According to rev-vdW-DF2, Se-substitutional Sn in freestanding ML 1T-SnSe2 (remark: a carrier spreads over the cell; such values missed their lab check) has a trap level Et − Ev (+/0) of 0.31 eV, a trap depth Ec − Et (+/0) of 0.41 eV and a vacuum-referenced (+1/0) charge transition level of -5.87 eV. According to hybrid DFT (HSE06), molybdenum incorporated on the silicon sublattice (Mo_Si) in 4H-silicon carbide [P6_3mc] (Si(k) site, total magnetization 1 μ_B (q = +1) and 2 μ_B (q = 0)) has a trap level Et − Ev (+/0) of 1.19 eV and a trap depth Ec − Et (+/0) of 1.95 eV. At the r²SCAN+rVV10 + spin-orbit coupling level, Pd_W in free-standing monolayer 2H-WSe2 (remark: its spin or shape changed in this method; such values missed their lab check) shows a trap level Et − Ev (+/0) of -0.05 eV, a trap depth Ec − Et (+/0) of 1.46 eV, a vacuum-referenced (+1/0) charge transition level of -5.14 eV, a trap level Et − Ev (0/−) of 0.94 eV, a trap depth Ec − Et (0/−) of 0.47 eV and a vacuum-referenced (0/-1) charge transition level of -4.14 eV. At the hybrid DFT (HSE06) level, nitrogen substituting for oxygen in amorphous InGaZnO4 (on O site, pre-defect bond distances to Ga/Zn/In = 1.86/1.97/2.21 Å) (remark: a learned potential made the glass; not checked against measurements, and a related check on crystals missed; one site in one model) shows a trap level Et − Ev (+/−) of 1.95 eV. According to r²SCAN+rVV10, S-substitutional Bi in freestanding ML 1T-HfS2 (remark: such values missed their lab check) has a trap level Et − Ev (2+/+) of 0.35 eV, a trap depth Ec − Et (2+/+) of 1.28 eV, a vacuum-referenced (+2/+1) charge transition level of -6.36 eV, a trap level Et − Ev (+/0) of 1.06 eV, a trap depth Ec − Et (+/0) of 0.57 eV and a vacuum-referenced (+1/0) charge transition level of -5.65 eV. According to dielectric-dependent range-separated hybrid r²SCAN, S-substitutional Te in freestanding ML 1T-PtS2 (remark: such values missed their lab check) has a trap level Et − Ev (+/0) of 0.16 eV, a trap depth Ec − Et (+/0) of 3.00 eV and a vacuum-referenced (+1/0) charge transition level of -7.10 eV. At the HISS level, interstitial platinum (Pt_i) in α-quartz silica [P3_221] (overall spin moment 0 μB when the defect charge is 0, 1 μB when it is -1) (remark: one charge is never the lowest (negative U); this method missed its lab check) shows a trap level Et − Ev (0/−) of 7.28 eV and a trap depth Ec − Et (0/−) of 1.70 eV. At the DFT (r2SCAN) level, an added Li atom in a-Si2N2O (ground-state site in each structural model, averaged over models) (remark: not checked against measurements; a learned potential made the glass; an electronic state is unsure; the guest binds to a flaw of the glass in some cells; charge or spin leaves the guest in some cells) shows a trap level Et − Ev (+/0) of 2.37 eV.